{"formula": "Ca2Au2AsP", "sg": "C2/m", "xc": "DFT (r2SCAN)", "remark": "doubtful", "ΔE_mix vs. P63mc CaAuAs and P63mc CaAuP [meV/atom]": -0.513}